an interstitial N atom just below the stepped (321) surface of molybdenum (the most weakly bound atom of an adsorbed layer of 10.8 N atoms/nm² (6 per cell), with the others left on the surface, most stable site up to 2.15 Å deep) was studied in r²SCAN+rVV10 on rescaled rev-vdW-DF2 geometries (remark: the same calculation in rev-vdW-DF2 missed its lab check on pure metals; metastable, as a structure with another adatom moved lies lower), where its E_rel with respect to N_ads equals 0.71 eV.